DFT results

According to PBEsol+D3(BJ), In8Te2Se3S3 (P3m1) has a formation energy of -0.42 eV per atom.
According to PW91, a sheet of CuC2N2Te2 (remark: doubtful: it includes the strain energy of another functional's geometry) has a formation energy of 0.45 eV per atom.
At the SevenNet-0 (machine-learned potential) level, HfCo2GeSi4 (Pm) shows a formation energy of -0.35 eV per atom.
According to DFT (PBEsol), Sr2ZnTeO6 (C2/m) has a formation energy of -2.11 eV per atom.
At the PET-OMat-S (machine-learned potential) level, Pb2CGe (R3m) shows a formation energy of 0.98 eV per atom.
At the SevenNet-l3i5+D3(BJ) (machine-learned potential) level, GeSi2O6 (C222) shows a formation energy of -2.39 eV per atom.
According to DFT (PBE), TaTi3Si4 (Pmmm) (remark: doubtful: it includes the strain energy of another functional's geometry) has a formation energy of -0.46 eV per atom.
At the r2SCAN meta-GGA level, Na5LiS6 (Amm2) (remark: doubtful: it includes the strain energy of another functional's geometry) shows a formation energy of -1.01 eV per atom.
According to DFT (PBEsol), Sb2Si2O7 (Fd-3m) has a formation energy of -1.91 eV per atom.
According to r2SCAN+rVV10, Al4C2Ge (R3m) (remark: doubtful: it includes the strain energy of another functional's geometry) has a formation energy of 0.10 eV per atom.
At the r2SCAN meta-GGA level, MoSi (Cmmm) shows a formation energy of 0.01 eV per atom.
According to PET-OMat-S (machine-learned potential), YFe2B2 (I4/mmm) has a formation energy of -0.44 eV per atom.
According to DFT (PBEsol), CaTaO3 (Pm-3m) has a formation energy of -2.88 eV per atom.
At the PET-OMat-S (machine-learned potential) level, Pb2GeSi5 (Cm) shows a formation energy of 0.29 eV per atom.
At the DFT (PBE) level, Mg4SnSiO8 (P3m1) (remark: doubtful: it includes the strain energy of another functional's geometry) shows a formation energy of -2.38 eV per atom.
According to SevenNet-l3i5 (machine-learned potential), K2NbBiO6 (Fm-3m) has a formation energy of -1.75 eV per atom.